Calculated properties

LiO$_3$Ta (#167), (01-15) slab; DFT-r2SCAN; γ$_{surf}$: 1.26 J/m2
Al$_4$C$_6$Hf$_3$ (#166), (0001) slab; DFT-r2SCAN; electron work function: 4.15 eV
Ag$_2$O$_3$Si (#36); DFT-r2SCAN; mass density: 6.01 g/cm^3; decomposition energy ΔE$_d$ (compound minus competing phases): 43 meV/atom; cohesive energy: 4.70 eV/atom; vs experimental value: Ag2O3Si (orthorhombic, P212121): density 6070 kg/m³
N$_{10}$Si$_2$V$_7$ (#194); r2SCAN, with independent particles; imaginary part of the film's refractive index at 248 nm: 1.84; film n at 248 nm: 2.56
3R-CuO$_2$Rh, (11-23) slab; DFT-r2SCAN; γ$_{surf}$: 1.61 J/m2
NaGaGeAs2 (R3m); r2SCAN+rVV10; E$_{form}$: -0.40 eV/atom
ClK$_2$SbSn (#156); r2SCAN+rVV10; mass density: 3.48 g/cm^3; decomposition energy ΔE$_d$ (compound minus competing phases): 2 meV/atom; cohesive energy: 3.05 eV/atom
zinc-blende InSb (F-43m); HSE06 with spin-orbit coupling; calculated electronic band gap: 0.08 eV; vs experimental value: band gap 0.17 eV (zincblende, 300 K)
Br$_5$Ca$_4$Sb (#141), temperature: 300, bands: hse06, carriers: holes, doping: 19; derived from HSE06 and from r2SCAN's bands fitted to HSE06's (with spin-orbit coupling); calculated SOC-corrected band gap: 2.58 eV
O$_{11}$Ti$_4$V$_2$ (#2); r2SCAN+U; mass density: 4.38 g/cm^3; decomposition energy ΔE$_d$ (compound minus competing phases): 11 meV/atom
V5WSi2 (P-4m2); linear response in r2SCAN; λ$_e$-ph: 0.98
sulvanite Cu3VS4 (P-43m); r2SCANh; net magnetic moment μ: 0.00 μB/atom
monoclinic CuNb2O6 (P21/c); r2SCAN+U; K$_0$: 126 GPa
BiFe$_2$GdO$_6$ (#26), gap: HSE06, wavelength: 589, thickness: 500; r2SCAN with independent particles and HSE06's gap, where absorption reaches 1 per μm (remark: by direct transitions alone, 0.07 eV above the indirect gap); photon energy at α = 1 × 10⁴ cm⁻¹: 3.49 eV
Ag$_{3}$Ru$_{4}$Te$_{8}$SeCl (Pmn2$_{1}$, No. 31); DFT-r2SCAN; shear modulus μ: 38 GPa; Young's modulus: 100 GPa
AsGa$_2$Te (#164), carriers: electrons, level: amset-hse06, length: 16, thickness: 5, oxide: 1, gates: 2, supply: 0.7, off: -8; DEVSIM, from AMSET on HSE06's bands (remark: with a gap too narrow to bar tunnelling); n-channel I$_{ON}$: 1070 μA/μm
beta-O$_2$Pt (#58), temperature: 600, doping: 21; DFT-r2SCAN; N$_v$*K* at 600 K for an electron density of 10²¹ cm⁻³: 5.9; n-type PF_best/PF_worst at 600 K and the optimal doping for the best axis: 1.1; complexity factor N$_v$*K* for p-type doping of 10²¹ carriers/cm³ at 600 K: 4.4; best-to-worst-axis S²σ ratio at 600 K, at the hole concentration that maximizes the best-axis S²σ: 2.1
Ho5In3Al (P63/mcm), wavelength: 633, thickness: 10; PBEsol, from the optical spectrum; plasma frequency ω$_p$ of the free electrons: 1.86 eV
pyrochlore O$_7$Pt$_2$Y$_2$, temperature: 300; DFT-HSE06; lattice thermal conductivity along the c axis at 300 K (BTE, HSE06): 18.47 W/m-K
CuPd$_3$Zn$_5$ (#107); DFT-r2SCAN; net magnetic moment μ: 0.00 μB/atom
Mg$_2$MnPd$_3$Te$_3$ (#44); DFT-r2SCAN; mass density: 6.98 g/cm^3; decomposition energy ΔE$_d$ (compound minus competing phases): 70 meV/atom; cohesive energy: 3.51 eV/atom; total DOS at the Fermi energy: 0.03 per eV per atom
BiLa$_2$NaSe$_2$ (#164), (0001) slab; r2SCAN+rVV10; γ$_{surf}$: 0.47 J/m2
Ba$_3$O$_{10}$Ru$_2$ (#143), element: Ru; DFT-r2SCAN; difference between the highest and lowest isomer shifts of the ruthenium-99 sites: 0.00 mm/s; ⁹⁹Ru Mössbauer quadrupole coupling: 2.14 mm/s
Ba3IrN3 (P63/m); DFT-r2SCAN; net magnetic moment μ: 0.00 μB/atom